Computed values

hexagonal Al5C3N(0001) on a hexagonal MoS2(0001) substrate
functional: r²SCAN+rVV10 with HSE06 band edges
valence band offset (Al5C3N relative to MoS2): 0.54 eV
conduction band offset (Al5C3N relative to MoS2): 1.39 eV

InAs/AlO0.33N0.78 interface
functional: r²SCAN with hybrid band edges
remark: a learned potential made the glass; this method failed its lab check
conduction band offset (AlO0.33N0.78 relative to InAs): 2.73 eV
valence band offset (InAs relative to AlO0.33N0.78): 1.398 eV

cubic CdS(110) deposited on tetragonal BaTiO3(100)
functional: r²SCAN+rVV10
ideal work of separation: 0.80 J/m^2
shortest nearest-neighbour distance across the interface: 2.38 Å
interface dipole barrier: 0.81 eV

a-SiO2/largely crystalline HfO2 stack with a dipole layer of 50% B/50% Pa oxide, 3.6×10¹⁴ cations cm⁻²
functional: r²SCAN
remark: a learned potential made the glass; this method failed its lab check
gate threshold voltage shift: -0.231 V
thickness increment Δt: 1.426 Å
per-cation energy referenced to the corresponding crystalline oxide: 0.274 eV